bare Co(0001) slab, surface Co atom (bonded to 9 Co, and to O of the adsorbate; 0.1 Å above the adsorbate-free surface's top heavy atom; one of 4 alike) beside the adsorbed product of the step O2 → O* + O* (O2 dissociates at its O-O bond), surface coverage 1.19 nm⁻²; PBEsol ΔSCF on r²SCAN+rVV10 geometries (remark: its calibration, in a metal, may not carry over; the product may have lower forms; about the mean of a spin-split line); Co 2p3/2 binding energy (referenced to the Fermi level, calibrated to one measured line): 778.38 eV